DFT results

With LDA, we obtain for PbSnS2 (Pmmn) (on the lattice of PbSnSe2) a calculated smallest direct gap of 0.315 eV. With r²SCAN, we obtain for ScAl5N6 (P3m1) (-1.5% biaxial strain in the (0001) plane) a lattice constant a of 3.115 Å, a lattice constant c of 15.43 Å, a density of 3.381 g/cm³, a mean distance to the nearest neighbour of 1.899 Å, a shortest distance from Al to its first shell of neighbours of 1.879 Å and a longest distance from Al to its first shell of neighbours of 1.897 Å. Calculations on W6MoRh (Cmmm) with r2SCAN+SOC yield a volume of 15.6 Å³/atom. With r2SCAN+SOC, we obtain for LiPd2Cu9 (P-3m1) a calculated band gap of 0.00 eV.